When the (100) face of Al3As2Sb (space group Imm2) (8.3 Å thick) is calculated with PBEsol+D3(BJ), the electron affinity is 4.11 eV.